compound; theory; remark; distance from the Co atom to its nearest neighbour, Mo (charge -1) [Å]; Bader charge of the Co atom (charge -1) [e]
cobalt atom replacing sulfur in a free-standing 2H-MoS2 monolayer; HSE; such sites, shapes and spins missed their lab check; 2.62; 0.34